HSE06 gives an Al2AgNi(110) slab in P4/mmm (film thickness 8.2 Å) (remark: doubtful: it includes the strain energy of another functional's geometry) a specific surface energy of 1.3 J/m^2.
PBEsol predicts that the (11-20) surface of Mg4IrPtIn2 in P-6m2 (9.2 Å film) has a specific surface energy of 1.1 J/m^2.
PBEsol predicts that a neutral Fe vacancy defect (VFe) in IrFeO4 in I4_1md (24-atom supercell) has a DOS near EF (about ±0.4 eV) of 0.545 states/eV per atom, a DOS spin polarization near EF of -1.45 %, a net spin magnetization integrated over the cell of 1.858 μB and a largest atomic spin magnetic moment of 1.556 μB.
LDA gives Pt2Pd8MgInGe2 in I4/mmm (remark: doubtful: it includes the strain energy of another functional's geometry) an excess enthalpy over a mechanical mixture of P4/mmm PtPd4InGe and P4/mmm PtPd4MgGe of -1.761 meV per atom.
PBEsol gives Mg substituting for Mn in MnPt7 in I4/mmm (1 in 4) a DOS near EF (about ±0.4 eV) of 1.050 states/eV per atom, a DOS spin polarization near EF of 1.03 % and a largest atomic spin magnetic moment of 3.955 μB.
HSE06 gives a Mo5W4(110) slab in I4/mmm (film thickness 6.7 Å) a work function Φ of 4.8 eV.
r2SCAN gives a Zn substitutional on Ga (ZnGa) in Al4GaAs2Sb3 in I-4m2 (1 of 5 replaced) an a-axis lattice constant of 4.224 angstrom, a c-axis lattice parameter of 29.89 angstrom, an average bond length at the dopant site (4 nearest neighbors) of 2.509 angstrom and a volume change per atom of -0.147 %.
HSE06 gives the (010) surface of In4AlN5 in Cm (5.1 Å film) a mean distance to the closest neighbouring atom of 1.981 angstrom, a distance between the top and bottom atomic planes of the slab of 3.630 angstrom and a min. internuclear distance of 1.791 angstrom.
LDA gives Ni substituting for Al in Ti3AlC in R-3m (1 in 7) a DOS near EF (about ±0.4 eV) of 0.687 states/eV per atom.
r2SCAN predicts that a neutral Hf vacancy defect (VHf) in Al2Cu2PdFeHf2 in Pmm2 (32-atom supercell) has a DOS near EF (about ±0.4 eV) of 0.492 states/eV per atom, a net spin magnetization integrated over the cell of 0.000 μB and a largest atomic spin magnetic moment of 2.402 μB.
PBEsol predicts that a neutral Si antisite on the Ti site (SiTi) (site 3 of 3) in Ti3HfSi2C6 in P3m1 (48-atom supercell) has a calculated widest band gap in the vicinity of the Fermi level of 0.815 eV and a calculated HOMO-LUMO energy gap ΔEHL of 0.815 eV.
EAM (force field) predicts that AlAu3Ag4Cu in Cm has a speed of sound (shear waves, polycrystal) of 1.698 km s⁻¹ and a Debye characteristic temperature from elastic data of 224.9 K.
r2SCAN+SOC predicts that a GaInP2(010) slab in Cm (film thickness 10.0 Å) has an ionization potential of 5.5 eV.
PBEsol gives a Ta substitutional on Ga (TaGa) in cubic GaSb (12.5% Ta-doped) (remark: doubtful: the moment doesn't fit the electron count, so bands are partly filled on this k-mesh) a calculated HOMO-LUMO energy gap ΔEHL of 0.000 eV.
rVV10 predicts that W2Sn2Te3S5 in P1 has a mean distance to the closest neighbouring atom of 2.537 angstrom, an a-axis lattice constant of 6.576 angstrom, a b of 7.028 angstrom, a c-axis lattice parameter of 7.798 angstrom, an average distance between each Te atom and its closest neighbour of 2.842 angstrom and an average distance between each S atom and its closest neighbour of 2.378 angstrom.
r2SCAN gives a W substitutional on Ca (WCa) in GaCaSrSi in Amm2 (1 of 7 replaced) an energy of substitution of 4.3 eV.